- Ta4Au (I4/m), +2% biaxial strain in the (110) plane: PBEsol lowest optical-branch frequency at the BZ center (negative for an imaginary mode) 96.93 cm-1
- orthorhombic Zn2SnBe2Te5 (Imm2, no. 44): r2SCAN lowest optical-branch frequency at the BZ center (negative for an imaginary mode) 22.88 cm-1